Simulation summary

- ScZrFe4 (F-43m): r2SCAN meta-GGA theoretical density 6.76 g/cm³, E_compound − E_competing phases -11 meV/atom, atomisation energy per atom 4.94 eV atom⁻¹, total DOS at the Fermi energy 0.34 per eV per atom
- Na2Al2O(BO3)2 (P312): r2SCAN+U magnetic moment 0.00 μ_B/atom